Calculated properties

rev-vdW-DF2 + harmonic transition-state theory predicts that outward diffusion of O at the Ru(10-11) surface (1.5 O atoms/nm², from its most stable site 2.15 to 4.3 Å deep to that up to 2.15 Å deep) (remark: this method missed its lab check) has a log10 of the rate coefficient in 1/s at 200 °C of -1.0, a log10 of the rate coefficient in 1/s at 300 °C of 1.5 and a log10 of the rate coefficient in 1/s at 400 °C of 3.2. rev-vdW-DF2 + harmonic transition-state theory gives S diffusion toward the bulk at the Al-terminated Al3Ta(110) surface (1.4 S atoms/nm², from its most stable site on the surface to that 2.15 to 5 Å deep) (remark: not checked against measurements; the saddle leads to a state with a displaced host atom) a log10 of the rate coefficient in 1/s at 200 °C of -51.3, a log10 of the rate coefficient in 1/s at 300 °C of -40.2 and a log10 of the rate coefficient in 1/s at 400 °C of -32.3. BEEF-vdW + harmonic transition-state theory on rescaled rev-vdW-DF2 geometries and vibrations predicts that inward diffusive transport of hydrogen at the aluminum termination of θ-CuAl2(001) (1.4 H atoms/nm², from its most stable site up to 2.15 Å deep to that 2.15 to 5 Å deep, no tunneling) (remark: not checked against measurements) has a log10 of the rate coefficient in 1/s at 200 °C of 10.8, a log10 of the rate coefficient in 1/s at 300 °C of 11.3 and a log10 of the rate coefficient in 1/s at 400 °C of 11.6. r2SCAN+rVV10 + harmonic transition-state theory on rescaled rev-vdW-DF2 geometries and vibrations gives inward F diffusion at stepped Mo(321) (the most weakly bound atom of an adsorbed layer of 10.8 F atoms/nm² (6 per cell), with the others left on the surface, from its most stable site up to 2.15 Å deep to that 2.15 to 4.3 Å deep) (remark: not checked against measurements) a log10 of the rate coefficient in 1/s at 200 °C of 4.0, a log10 of the rate coefficient in 1/s at 300 °C of 5.6 and a log10 of the rate coefficient in 1/s at 400 °C of 6.6.